Q: What does PET-MAD-S 1.6 (machine-learned potential) give for LaPdRuSn2 (I-4m2)?
A: The min. optical phonon freq. at Γ (imag. as negative) is 59.20 1/cm.